The (101̄1) surface plane of Pt₂CuIn₄ [R3̄m] (7.4 Å slab) was studied in PBEsol, where its average DOS within approximately ±0.2 eV of the Fermi level equals 0.432 states/eV per atom.